DFT results

Sc$_{2}$Zr$_{3}$N$_{4}$ in No. 164; r²SCAN; atomic volume: 13.2 Å³/atom
Mg6Pt8ZnCd in Cmmm; r²SCAN; cell length a: 5.909 Å; b-axis length: 14.23 Å; cell parameter along the c axis: 5.899 Å; mass density: 12.62 g/cm^3; average nearest-neighbor distance: 2.726 Å
LuGa2Al4P7 in Imm2, at 1 GPa; PBEsol; atomic volume: 21.2 Å³/atom
ZrWN$_{2}$ in No. 174; r²SCAN; DOS within ~0.4 eV of E$_{F}$: 0.160 states/eV per atom
Pb2Hg3SeTe4 in I4mm; SG4; DOS within ~0.2 eV of E$_{F}$: 0.400 states/eV per atom
Ba$_{2}$FeF$_{6}$ in No. 139, collinear AFM, moments changing sign from one (001) plane to the next; r²SCAN; atomic volume: 15.2 Å³/atom
Hf$_{2}$Ge in No. 140, ε$_{biax}$ = -1.6% in the (110) plane; EV93; DOS within ~0.2 eV of E$_{F}$: 0.381 states/eV per atom
Fe$_{8}$Li$_{3}$ZnGe$_{4}$ in No. 139; PBEsol; heat of formation: 0.10 eV atom⁻¹